Computed values

Compound, Space group, Method, Result
Zr2AgGa3, Cm, DFT-r2SCAN, (ρλ)_max (worst transport axis) 33.3 ×10⁻¹⁶ Ω m²
Ba2Au3AlSn4, "P-4m2, no. 115", DFT-r2SCAN, mean Bader atomic volume of barium 27.1 Å³; mean Bader atomic volume of gold 28.3 Å³; mean Bader atomic volume of aluminum 16.4 Å³; mean Bader atomic volume of tin 26.7 Å³
PtInBi, "F-43m, no. 216", DFT-r2SCAN, volume per atom 24.2 A^3/atom
AgAuBr2F3, "P-1, no. 2", DFT-r2SCAN, energy separation to the next valence band of the same spin 0.22 eV
Rh2IrAl, I4/mmm, DFT-r2SCAN, "CIELAB lightness 84; redness (a*) 0.00; b* 3; CIE 1976 a,b chroma 3"
Ca3NiSi3, "C2/m, no. 12", DFT-r2SCAN, R(450 nm) 43 %; R(550 nm) 43 %; R(633 nm) 42 %; R(650 nm) 41 %
Li3CoMnO6, "C2, no. 5", r2SCAN+U, volume per atom 9.0 A^3/atom
Rb2GeBr2Cl4, I4/mmm, r2SCAN+rVV10, conduction-band effective mass parallel to the ab plane 0.51 mₑ; electron effective mass me* along the c direction 0.39 mₑ
CsBa2Mn2F11, I4/mmm, r2SCAN+U, antiferromagnetic ordering temperature 4.0 K; magnetic transition temperature (MFA) 103 K; Weiss temperature θW -98 K; magnon bandwidth W 4.7 meV; spin-wave velocity along the fastest direction 2.9 km/s; velocity of the slowest spin waves 0.87 km/s
Sr2Ag2Au4Al, "I4/mmm, no. 139", DFT-r2SCAN, "CIELAB lightness 84; redness (a*) 0.00; b* -6; CIE 1976 a,b chroma 6"
Zr3Cu2Al7, "R-3m, no. 166", DFT-r2SCAN, bare Drude plasma energy 2.82 eV; lowest of the three principal unscreened plasma energies 2.71 eV; lowest plasmon frequency 16.42 eV; percentage of solar radiation absorbed by an opaque slab 42 %; daylight transmission at 10 nm thickness 18 %; hyperbolic bandwidth 0.00 eV
MgCo4Al8, "I4/mmm, no. 139", DFT-r2SCAN, average Mg Bader charge 1.63 e; average Co Bader charge -2.84 e; average Al Bader charge 1.22 e